Calculated properties

formula; method; remark; result
the reaction MoCp2Cl2* + B* → MoCp2Cl* + BCl* on Mo(110); harmonic transition-state theory on r2SCAN+rVV10//rev-vdW-DF2; "the same calculation in rev-vdW-DF2 missed its lab check on barriers; the barrier may be far too high, as the path may not begin at the reactant's lowest pose"; "base-10 logarithm of the per-site forward rate constant in s⁻¹ at 200 °C and unit coverages -5.9; base-10 logarithm of the per-site forward rate constant in s⁻¹ at 300 °C and unit coverages -2.6; base-10 logarithm of the per-site forward rate constant in s⁻¹ at 400 °C and unit coverages -0.2; log10(k_rev/s⁻¹) at 300 °C, per site at unit coverages -25.9"
elementary step CH₃C(CH₂)CH₃* + * → CH₃C(CH₂)CH₂* + H* on Ru(101̄1); harmonic transition-state theory on r2SCAN+rVV10//rev-vdW-DF2; the same calculation in rev-vdW-DF2 missed its lab check on barriers; "log10(kf/s⁻¹) at 200 °C 11.6; log10(kf/s⁻¹) at 300 °C 11.8; log10(kf/s⁻¹) at 400 °C 12.0; log10(k_rev/s⁻¹) at 300 °C, per site at unit coverages 4.0; log10 of the reactive sticking coefficient at 300 °C 0.0"